Simulation summary

Within r2SCAN, Y$_{2}$HfZn$_{6}$ in P6/mmm is found to have a Fermi-level DOS projected onto Y 4d orbitals (per eV per Y atom) of 0.90, a Fermi-level DOS projected onto Hf 5d orbitals (per eV per Hf atom) of 1.38 and a Fermi-level DOS projected onto Zn 3d orbitals (per eV per Zn atom) of 0.015.